Computed values

Compound & Symmetry & Case & Functional & Surface energy [J/m2] \\
\hline
Sr5Rh14B10 & Fmmm & (011) surface & r²SCAN & 1.8 \\